First-principles data

Am3TaO6Cl3 (space group P63/m) by r2SCAN -> E_f -2.98 eV per atom
MgPd3 (space group P63/mmc) by r2SCAN -> E_f -0.45 eV per atom